compound & symmetry & system & functional & remark & result \\
\hline
Ge(SO$_{4}$)$_{2}$ & P2$_{1}$/c, No. 14 & - & a search for surface states (r2SCAN) & may differ on a face or cut of like energy & surface band gap (semilocal DFT) 2.06 eV \\
Tl2Ge5S6 & P21/c & - & vdW-DF3-opt2 & - & E$_{exf}$ per unit area 20.5 meV/Å² \\
Mg$_{2}$Al$_{6}$B$_{2}$C$_{5}$ & R$\bar{3}$c, No. 167 & - & hybrid DFT (HSE06) & - & computed E$_{g}$^dir 1.47 eV \\
Ba$_{8}$Hf$_{6}$O$_{19}$ & P4/mmm, No. 123 & - & r2SCAN, for its lowest face & - & γ$_{s}$ 0.36 J/m^2 \\
CuPt2O3 & C2/m & - & DFT (r2SCAN) & - & bulk modulus K 195 GPa \\
HoAlTeO$_{6}$ & P312, No. 149 & - & r2SCAN+rVV10 & - & energy separation to the next conduction band at the CBM 3.52 eV; smallest energy separation to the next band among states near the valence band maximum 0.08 eV; minimum eigenvalue of the hole effective-mass tensor 2.40 mₑ; largest principal effective mass of holes 6.57 mₑ; energy separation between the VBM and the opposite-spin valence band edge 0.00 eV; splitting between the top two valence bands at the VBM 0.31 eV \\
RbZnAlF$_{6}$ & Pnma, No. 62 & - & r2SCAN+rVV10 & - & volume 13 A^3/atom \\
Al$_{12}$Zr$_{35}$N$_{25}$ & C2/m, No. 12 & neutral vacancy on the aluminum sublattice, μ_Al at the Al-rich limit & DFT-PBEsol & - & energy of formation 0.9 eV \\